We ran r²SCAN+rVV10 on a tin atom occupying a selenium lattice site in γ-indium monoselenide (Wyckoff 3a site, 3-fold coordinated by In, mean neighbour distance 2.65 Å) and found that its QTAIM charge of the Sn atom with the defect in the +2 charge state is 0.95 e.
We ran r²SCAN+rVV10 on a tin atom occupying a selenium lattice site in Ge4Se3S [No. 2] (ordered alloy, Wyckoff position 2i, coordinated by 3 Ge at an average distance of 2.57 Å) and found that its QTAIM charge of the Sn atom with the defect in the +4 charge state is 0.78 e, its QTAIM charge of the Sn atom with the defect in the +2 charge state is 0.57 e, its QTAIM charge of the Sn atom with the defect in the 0 charge state is 0.25 e, its QTAIM charge of the Sn atom with the defect in the -1 charge state is 0.11 e and its QTAIM charge of the Sn atom with the defect in the -2 charge state is 0.02 e.